According to r²SCAN+rVV10, a slab model of the monoclinic ZrO2 (111) surface (P21/c, free-standing, 5 cation layers) (with 3 adsorbed HCl per face in a 49 Å² surface unit cell) (remark: not checked against measurements) has a change from the bulk in the spacing between cation layers 1 and 2 (counted from the surface, mean of both faces) of -0.1 % and a change from the bulk in the spacing between cation layers 2 and 3 (counted from the surface, mean of both faces) of -0.1 %.

According to rev-vdW-DF2, the surface step CCCHO* + O* → CCCO* + OH* on the (10-15) face of ruthenium (remark: not checked against measurements) has a reaction energy (each species adsorbed separately) of 0.27 eV.

According to PBEsol ΔSCF on r²SCAN+rVV10 geometries, a surface O atom (bonded to 2 Al, and to Mo of the adsorbate; level with the adsorbate-free surface's top heavy atom) beside the adsorbed product of the step O-H* + MoOCl4 → O-MoOCl3* + HCl on (0001)-oriented α-Al2O3 with its surface hydroxylated to 15.3 bridging OH per nm² (surface coverage 0.73 nm⁻²) (remark: its lab check passed, but had no case like this; the product may have lower forms) has a core-level O 1s binding energy (from the vacuum level of the adsorbate-free surface, calibrated to one measured line) of 534.79 eV and a core-level O 1s binding-energy shift (relative to the substrate's own line) of 0.45 eV.

At the rev-vdW-DF2 level, the splitting of Ti(C2H4)F3* into TiF3* and C2H4* on the Al3Ti(110) surface with aluminum as the outermost layer shows a Ti-C distance in the transition state (breaking bond) of 3.86 Å, a magnitude of the transition state's imaginary frequency (rigid slab) of 54 cm-1 and a zero-point correction to the forward barrier of -0.03 eV.

According to HSE06 on r²SCAN+rVV10 geometries, polar orthorhombic ZrO2 whose cation sites are 6.25% Gd and 3.12% Ce, with 1.56% of the O sites vacant to compensate (zero stress, single Zr29Gd2CeO63 SQS, lowest-energy unconstrained switching path found, 32 f.u. reversed) (remark: 4f levels left out) has a calculated band gap (at the transition state) of 3.7 eV.

At the r2SCAN level, a Ga atom (bonded to 5 O at 1.84 to 2.11 Å) in amorphous In-Ga-Zn-O (In:Ga:Zn = 1:3:2) (defect-free quenched configuration #2) (remark: such values missed their lab check; a learned potential made the glass; the sign means little, as η is near 1) shows a quadrupole coupling C_Q of ⁷¹Ga of 17.6 MHz and a field-gradient asymmetry η of 0.96.

According to PBEsol on HSE06 geometries, interstitial O in beta-Si3N4 in P63/m (charge +1, spin 1/2, about C1 symmetry, nucleus: Si with 4 N at 1.69 to 1.80 Å, 1.8 Å from the atom with the most spin, the higher in isotropic coupling's size of 2 such) has a net spin on the atom (in its Voronoi cell) of -0.002 electrons.

At the r²SCAN-D4//ωB97X-D3(BJ) level, the gas-phase dissociative electron attachment e⁻ + Hf(MeCp)Me → Hf(MeCp)⁻ + CH3 (remark: not checked against measurements; a ground state's spin is unsure) shows a thermochemical threshold energy at 0 K of 2.47 eV.